crystal, space group, case, functional, remark, result, lab value
orthorhombic In2WSbO8, "Cmmm, #65", -, HSE, -, theoretical band-gap energy 0.00 eV, -
orthorhombic MnNb3, "Cmmm, #65", -, PBEsol+DMFT, -, largest persistent d-electron local moment in the paramagnet 0.854 μ_B; largest instantaneous d-shell magnetic moment 2.219 μ_B; mass enhancement m*/m 1.460, -
hexagonal NiTaAs, "P63/mmc, #194", -, r²SCAN, -, min. optical phonon freq. at Γ (imag. as negative) 72.63 cm⁻¹, -
cubic ZnPtRhSc, "F-43m, #216", -, r²SCAN, -, cell parameter a 6.239 angstrom; volumetric mass density 11.17 g cm⁻³; mean NN distance 2.702 angstrom, -
trigonal SnGe2STe2, "P3m1, #156", -, GGA-PBEsol, without LO-TO splitting, highest phonon wavenumber at q = 0 (without LO–TO splitting) 207 cm⁻¹, -
MgLa2Y, P4mm, +1.6% biaxial strain in the (001) plane, WC, -, DOS within ~0.2 eV of EF 1.371 states/eV per atom; average electron speed at the Fermi level 2.678 10⁵ m/s, -
rhombohedral Fe3VZr2, "R-3m, #166", at 4 GPa, MACE-MPA-0 (machine-learned potential), -, mean atomic volume 14.7 Å³ per atom, -
rhombohedral PtRaBr6, "R-3m, #166", -, HSE, -, elastic constant C13 11.72 GPa; elastic constant C33 52.29 GPa; elastic constant C44 10.69 GPa; Poisson's ratio (Hill) 0.273; polycrystalline longitudinal sound velocity 1.741 km s⁻¹; transverse sound velocity vt of the polycrystalline aggregate 0.973 km s⁻¹, -
orthorhombic SnSiO4, "Cmmm, #65", "+3% (010) biaxial strain, out-of-plane dimension fixed", HSE06+BSE, -, refractive index at 589 nm including excitonic effects 2.040, -
NbTa2Mo3, Amm2, -, r²SCAN, -, formation enthalpy -0.11 eV per atom, -
SiGe13, I-4m2, -, r²SCAN, -, hole effective mass (harmonic mean over directions) 0.068 m0, -
orthorhombic GeGa2O4, "Ama2, #40", -1% (010) biaxial strain, GFN1-xTB (tight binding), -, strain-induced change in total energy 1.392 meV atom⁻¹; half-trace of the in-plane stress tensor (compression negative) -1.436 GPa, -
tetragonal Ga4Zn3Y, "P4/mmm, #123", -, GGA-PBEsol, -, mean atomic volume 17.6 Å³ per atom, -
CdS, P3221, -, B3LYP, -, theoretical direct band gap 2.446 eV, CdS (P63mc): band gap 2.4 eV (295 K)
cubic PbCoFeCr, "F-43m, #216", -, SCAN, "doubtful: the cells may be in different spin or electronic states, so their differences needn't come from the stated change", DOS within ~0.2 eV of EF 1.133 states/eV per atom; average electron speed at the Fermi level 2.671 10⁵ m/s; spin polarisation in the vicinity of the Fermi level -16.67 %; largest single-site spin moment (m_max) 2.806 μ_B, -
PdCuIn4, P4/mmm, -, r²SCAN, -, "Drude plasma energy ħω_p averaged over directions 7.472 eV; intraband plasma energy for polarisation parallel to the basal plane 7.634 eV; ħω_p,c 7.138 eV; direction-averaged resistivity scaling figure of merit (ρ0λ) 10.59 10⁻¹⁶ Ω m²; ab-plane ρ × λ 10.17 10⁻¹⁶ Ω m²; ρ0λ along c 11.52 10⁻¹⁶ Ω m²", -
tetragonal PtAgCaGe2, "I-4m2, #119", -, HSE12s+SOC, -, theoretical band-gap energy 0.00 eV, -
tetragonal BiAgOSe, "P4/nmm, #129", -3% (110) biaxial strain, SevenNet-l3i5+D3(BJ) (machine-learned potential), -, mean atomic volume 18.1 Å³ per atom, -
tetragonal AlAuCa, "P4/nmm, #129", -, r²SCAN, -, ρ0λ along c 41.82 10⁻¹⁶ Ω m², -
monoclinic InTl2Na3O6, "C2/m, #12", -, GGA-PBEsol, without LO-TO splitting, highest phonon wavenumber at q = 0 (without LO–TO splitting) 445 cm⁻¹, -
KLi2Sb, Pmmn, -, GGA-PBEsol, -, mean atomic volume 26.8 Å³ per atom, -
GaAl2As3, I-4m2, "+2% uniaxial strain along [001], other dimensions held", HSE, -, theoretical band-gap energy 2.03 eV, -
tetragonal AgCu, "P4/nmm, #129", -, vdW-DF3-opt1, -, DOS within ~0.2 eV of EF 0.278 states/eV per atom, -
orthorhombic NbRb2SeBr3F2, "Fmm2, #42", -, r²SCAN, -, volumetric mass density 3.757 g cm⁻³; mean NN distance 2.578 angstrom; cell parameter a 9.520 angstrom; lattice parameter b 10.51 angstrom; length of lattice vector c 10.97 angstrom; avg. 1NN shell distance (F site) 1.899 angstrom, -
rhombohedral HfZnAs2, "R-3m, #166", -, r²SCAN, -, min. optical phonon freq. at Γ (imag. as negative) 54.24 cm⁻¹, -
cubic Ni3Au, "Pm-3m, #221", -, PET-OMat-S (machine-learned potential), -, min. optical phonon freq. at Γ (imag. as negative) 134.9 cm⁻¹, -
orthorhombic Al3InN4, "Amm2, #38", "ε_[100] = -2.4%, uniaxial", PET-OMat-S (machine-learned potential), -, "strain-induced change in total energy 5.888 meV atom⁻¹; uniaxial stress (+ tensile, − compressive) -6.687 GPa", -
HfZrPd4, Cmmm, -, r²SCAN+SOC, -, DOS within ~0.4 eV of EF 0.515 states/eV per atom, -
trigonal PtTiS3Te, "P3m1, #156", -, rVV10, -, formation enthalpy -0.83 eV per atom, -
Mo2Al3, P4/m, -, GGA-PBEsol, -, min. optical phonon freq. at Γ (imag. as negative) 153.2 cm⁻¹; ρph(300 K) in the ab plane 53.73 micro-ohm cm; phonon-induced electrical resistivity in the c direction at 300 K 16.87 micro-ohm cm; λ 0.376; electron mean free path at 300 K 6.102 nm, -
orthorhombic CoTa5, "Cmmm, #65", -, MACE-MPA-0 (machine-learned potential), -, bulk modulus 191 GPa, -
CsRbLiRhBr6, P3m1, -, WC, -, mean atomic volume 30.4 Å³ per atom, -